Computed values

PdPt2Be6 [#21] by r2SCAN → enthalpy of formation -0.6 eV/atom